DFT results

| Crystal | Symmetry | System | Method | Remark | Result |
|---|---|---|---|---|---|
| amorphous SiO$_{2}$ with 4.1×10¹⁴ OH/cm² | - | tetrakis(dimethylamido)molybdenum adsorbed on a full inhibitor layer of acetic acid (bound by AcOH + OH* → C2H3O2* + H2O; 3.4 per nm²), less one molecule per cell,, simulation cell cross-section 1.45 nm² | optB88-vdW//r2SCAN+rVV10 | not checked against measurements; one patch of a glass that a learned potential made; the slab has a lower form | E$_{ads}$ of the molecule (negative = bound) -0.98 eV |
| amorphous form of InGaZnO$_{4}$ | - | O atom (bonded to 3 In and 1 Zn; 3.41 Å from the defect) at an O vacancy (charge 0; the missing O was bonded to 2 Ga and 1 Zn; nearest metals Ga at 1.6 Å, Ga at 1.6 Å, Zn at 2.0 Å, Zn at 3.8 Å and In at 3.8 Å) | DFT (r2SCAN) | such values missed their lab check; a learned potential made the glass | nuclear quadrupole coupling constant C_Q of ¹⁷O 2.51 MHz; η (EFG) 0.21 |
| conversion of adsorbed CHC and adsorbed oxygen into adsorbed C2 and adsorbed OH on Pt(111) | - | - | optB88-vdW//rev-vdW-DF2 | not checked against measurements | ΔE of reaction with adsorbates at infinite separation 0.88 eV |
| bare Ru(0001) | - | Pt atom (in C9H15Pt; bonded to 8 C) of the adsorbed product of the step Pt(MeCp)Me3 → C9H15Pt* + H* (Pt(MeCp)Me3 dissociates at a C-H bond of the ring's methyl), coverage 0.99 per nm² | r2SCAN on r2SCAN+rVV10 geometries | the product may have lower forms; a charge-transfer final state, so the main line may lie higher | Bader charge of Pt with the core hole (hole charge included) 0.47 e; Bader electrons gained by the adsorbate upon core-hole creation (overestimates the charge transfer) 0.93 |
| Si-I | - | substitutional rhodium impurity, charge 0, spin 1/2, about C3v symmetry, nucleus: Si with 4 Si at 2.35 to 2.36 Å, 5.88 Å from the atom with the most spin, mean of 3 alike | hybrid DFT (HSE06) | sensitive to the k-mesh; the isotropic part lacks core polarization | ²⁹Si A-tensor principal component of least magnitude -5.77 MHz; intermediate-magnitude principal value of the ²⁹Si hyperfine tensor -5.89 MHz; ²⁹Si principal hyperfine coupling constant of largest magnitude -9.76 MHz |
| the reaction SiClF2* → SiClF* + F* on Si-terminated Mo5Si3(110) | - | - | r2SCAN+rVV10//rev-vdW-DF2 | not checked against measurements | ΔE of reaction with adsorbates at infinite separation 0.15 eV |
| bare TiN(100) slab | - | MoF6 adsorbed on a full inhibitor layer of butanethiol (bound by BuSH → C4H9S* + ½ H2; 5.6 per nm²), simulation cell cross-section 1.78 nm² | transition-state theory on r2SCAN+rVV10 | not checked against measurements; its electronic state is in doubt; the adsorbed precursor is ionized, so this holds only at about one per cell; the reference layer relaxed to a lower form; with estimated vibrations | Arrhenius activation energy of molecular desorption at 400 °C 0.77 eV; log10 of the prefactor of molecular desorption in s⁻¹ at 400 °C 15.3; common logarithm of k$_{des}$ in s⁻¹ for the molecularly adsorbed species leaving intact at 250 °C 7.9; common logarithm of k$_{des}$ in s⁻¹ for the molecularly adsorbed species leaving intact at 400 °C 9.6; common logarithm of k$_{des}$ in s⁻¹ for the molecularly adsorbed species leaving intact at 550 °C 10.6 |
| m-HfO$_{2}$ | - | pair made of nitrogen replacing oxygen and an interstitial hydrogen atom, charge +1, spin 1/2, on the O site with 3 Hf at a mean 2.08 Å, about C1 symmetry, nucleus: O with 4 Hf at 2.16 to 2.30 Å and 1 H at 2.38 Å, 2.87 Å from the atom with the most spin | DD-PBE0 on HSE06 geometries | this charge is never the stable one | ¹⁷O A$_{iso}$ -4.04 MHz; axial component of the ¹⁷O hyperfine tensor, (A∥ − A$_{iso}$)/2 -3.69 MHz; C$_{Q}$(¹⁷O) -0.70 MHz; net unpaired spin inside the atomic Voronoi polyhedron 0.020 electrons |
| Mo(110), with half a layer of O in threefold hollows (2×1) | - | Mo atom (bonded to 6 C) of intact adsorbed Mo(CO)6, coverage 0.89 per nm² | RPBE ΔSCF on r2SCAN+rVV10 geometries | its lab check passed, but had no case like this; at best metastable, as a reacted form is lower; less sure for a transition metal in a compound | binding energy E$_{b}$ of the molybdenum 3d5/2 level with respect to the Fermi energy after calibration to one experimental line 227.95 eV; E$_{B}$(Mo 3d5/2) − E$_{B}$(substrate Mo 3d5/2) 0.05 eV |
| R-type (parallel) bilayer InSe with the stacking sequence AbbA BccB | - | +4% equibiaxial strain, bottom-up stacking notation, uppercase anions | optB86b-vdW | not checked against measurements | potential step ΔV (upper minus lower vacuum) 21.6 mV; rigid-layer shear mode frequency 14.7 cm⁻¹; wavenumber of the rigid-layer breathing mode 24.2 cm⁻¹; ⟨φ⟩_top − ⟨φ⟩_bottom (layer averages of the electrostatic potential at the atoms) 19.4 mV |
| beta-Si$_{3}$N$_{4}$ | No. 176 | pair made of germanium replacing silicon and a vacancy on the silicon sublattice, charge -1, spin 1/2, about C1 symmetry, nucleus: N with 2 Si at 1.63 Å, 3.17 Å from the atom with the most spin | r2SCAN on HSE06 geometries | in a test radical the isotropic part was over 25% off the all-electron value | isotropic ¹⁴N hfcc 10.5 MHz; ¹⁴N anisotropic hyperfine constant b (A∥ = a + 2b) 2.41 MHz |
| Si–N bond cleavage in the silicon nitride cluster model Si(NHSiH$_{3}$)$_{2}$F-NHSiH$_{3}$ by HF with acetic acid in aqueous solution | - | 3 additional explicit water molecules, 1 M preassociated etchant, associative pathway | LC-ωPBE-D3(BJ)/SMD//B3LYP-D4 | this method missed its lab check; the change with temperature is unreliable; ωB97M-V's Si-N barriers are far below those from measured etch rates | log10 of the pseudo-first-order Eyring rate constant per bond in s⁻¹ at 80 °C and 1 mol/L preassociated etchant 3.9 |